DFT results

r²SCAN predicts that a neutral vacant Ba site in Ba1 O3 Ti1 (space group Pm) (supercell of 30 atoms) has a net spin moment of the cell of 2 μB and a largest spin moment on one atom of 0.226 μB.
GGA-PBEsol gives the (010) surface of Cu2TeSe3 (space group Cc) (17.1 Å film) an ionization potential of 4.67 eV.
r2SCAN+D3(BJ)+SOC predicts that the (11-20) surface of YPt2Al (space group R-3m) (6.5 Å film) has a work function of 4.08 eV.
GGA-PBEsol gives Hf at the Sr position (7-fold site) in Cu1 Sr1 (space group Pnma) (1-in-16 replacement) a density of states within about 0.4 eV of the Fermi level of 0.607 states/eV per atom.
r²SCAN predicts that Lu at the Ti position in TiO2-II (1-in-16 replacement) has a substitution energy of 1.82 eV.
vdW-DF3-opt2 predicts that a neutral vacant Rb site (7-fold site) in Ag1 P1 Rb2 S4 (space group P-1) (32-atom simulation cell, with respect to the elemental phases) (remark: doubtful: it includes the strain energy of another functional's geometry) has a defect formation energy of 3.46 eV.
HSE12s gives the (010) surface of NbW3Mo6 (space group P21/m) (6.7 Å film) a work function of 4.78 eV.
GGA-PBEsol predicts that CaAlAsO (space group P63mc) has an energy of formation of -1.88 eV per atom.
r²SCAN predicts that neutral Ir on the Ta site in Ir9 Ta2 Zr1 (space group P4/mmm) (supercell of 24 atoms) has a mean outward shift of the defect site's first shell of neighbours of -0.018 Å and a largest shift of a host atom of 0.030 Å.
r²SCAN predicts that Ca4 Rh2 Zn3 (space group C2/m) has a shortest distance between two atoms of 2.522 Å.
HSE gives Al2 Cu3 Ga1 Se6 (space group C2) a computed widest gap near the Fermi level of 1.931 eV and a computed gap between filled and empty levels of 1.931 eV.
SOGGA predicts that Co at the Ti position in S3 Ti1 (space group P21/m) (1-in-8 replacement) (remark: doubtful: the moment doesn't fit the electron count, so bands are partly filled on this k-mesh) has a net spin moment of the cell of 0.769 μB and a largest spin moment on one atom of 0.371 μB.
MACE-MPA-0 (machine-learned potential) gives a neutral As-on-Mg antisite in Mg2Pd3As2 (space group C2/m) (28-atom cell, from the pure elements) (remark: doubtful: it relaxed to a cell whose proportions differ from the given one's by over 8%) a defect formation energy of 1.19 eV.
r2SCAN+D3(BJ) gives a neutral vacant Ti site (6-fold site) in In1 N2 Ti3 (space group P63/mmc) (48-atom simulation cell, with respect to the elemental phases) a defect formation energy of 3.50 eV.
HISS predicts that Ni3 Ru1 Y4 (space group P4/mmm) has a density of states within about 0.4 eV of the Fermi level of 0.438 states/eV per atom.
In experiments on undoped As2Se3 (monoclinic, P21/c), the optical gap is 2.0 eV (single crystal, 10 K, direct-transition fit to absorption edge). optPBE-vdW predicts that S at the Se position (site 1 of 3) in monoclinic As2Se3 (1-in-24 replacement) has a computed widest gap near the Fermi level of 1.245 eV and a computed gap between filled and empty levels of 1.245 eV.
AM05 gives a neutral vacant Hf site (site 2 of 2) in ordered Hf0.75Zr0.25N (space group P-6m2) (32-atom simulation cell, with respect to the elemental phases) (remark: doubtful: it includes the strain energy of another functional's geometry) a defect formation energy of 4.42 eV.
r²SCAN predicts that neutral Fe on the Si site in ordered Mn2FeGe0.5Si0.5 (space group P-4m2) (supercell of 32 atoms) has a density of states within about 0.4 eV of the Fermi level of 0.709 states/eV per atom, a spin polarisation near the Fermi level of 2.73 %, a net spin moment of the cell of 63.11 μB and a largest spin moment on one atom of 3.225 μB.
GGA-PBEsol gives N at the O position (3-fold site) in Mg1 Ni4 O8 (space group R-3m) (x_N = 12.5%) a net spin moment of the cell of 1 μB and a largest spin moment on one atom of 0.784 μB.
GGA-PBEsol gives the (100) facet of Ba1 Bi1 Ge1 Pt2 (space group P21/m) (4.8 Å thick) a computed band gap of 0.00 eV.
HSE predicts that As1 Ba1 Pt2 Sb1 (space group P21/m) (remark: doubtful) has a density of states within about 0.2 eV of the Fermi level of 0.369 states/eV per atom.
GGA-PBEsol gives F3 Ni1 (space group R-3) a largest spin moment on one atom of 1.332 μB.
r2SCAN+D3(BJ) gives a sheet of GaS (space group C2/m) (3 layers) an electron affinity of 3.54 eV.
r²SCAN predicts that Si substituting for Al in Ag7Al (space group Fm-3m) (1 in 4) has a density of states within about 0.4 eV of the Fermi level of 0.230 states/eV per atom.